Simulation summary

1. breaking of the Ge-O bond of GeH3-OH with HF as the aqueous etchant, with 3 extra explicit water molecules and 1 M etchant, via an associative route: PBE0-D3(BJ)/SMD//B3LYP-D4 (remark: this method missed its lab check) Gibbs free energy of association of the separated reactants into the reactant complex at 25 °C 13.2 kJ/mol, relative free energy ΔG of the adduct IM1 at 25 °C (separated reactants taken as zero) 62.2 kJ/mol, ΔG of the second intermediate vs. separated reactants (adduct, 25 °C) 12.0 kJ/mol, G(product complex) − G(separated reactants) at 25 °C 13.0 kJ/mol
2. wet-chemical oxidation of the Si-H bond in SiF3-H with an aqueous H2O2 solution, microsolvated by 3 additional H2O, c(etchant) = 1 mol/L, oxidation in multiple steps: PBE0-D3(BJ)/SMD//B3LYP-D4 (remark: this method missed its lab check) Gibbs free energy of association of the separated reactants into the reactant complex at 25 °C 35.8 kJ/mol, ΔG of the adduct intermediate with respect to the separate reactants at 25 °C 24.2 kJ/mol, Gibbs energy at 25 °C of the second activated complex (formation of H–O, scission of Si–H and O–O, transfer of hydrogen) taking the separated reactants as zero 59.1 kJ/mol, G(product complex) − G(separated reactants) at 25 °C -429.9 kJ/mol
3. silicon oxidation by aqueous H2O2 in the cluster approximation (Si-Si bond of Si(OH)3-SiH3), microsolvated by 4 additional H2O, c(etchant) = 1 mol/L, oxidation in multiple steps: ωB97M-V/SMD//B3LYP-D4 (remark: this method missed its lab check) Gibbs free energy of association of the separated reactants into the reactant complex at 25 °C 14.9 kJ/mol, ΔG of the adduct intermediate with respect to the separate reactants at 25 °C 70.5 kJ/mol, relative Gibbs energy of TS2 at 25 °C (forming Si–O, breaking Si–Si and O–O, 2 H transfers, separated reactants = 0) 95.8 kJ/mol, G(product complex) − G(separated reactants) at 25 °C -540.3 kJ/mol
4. aqueous cleavage of the Si-O bond of Si(CH3)3-OSi(OH)3 (a cluster model of a silylated oxide or low-k film) by HF, with 3 extra explicit water molecules and 1 M etchant, via an associative route: ωB97M-V/SMD//B3LYP-D4 (remark: this method missed its lab check) Gibbs free energy of association of the separated reactants into the reactant complex at 25 °C 19.6 kJ/mol, ΔG of the adduct intermediate with respect to the separate reactants at 25 °C 112.3 kJ/mol, G(product complex) − G(separated reactants) at 25 °C 12.6 kJ/mol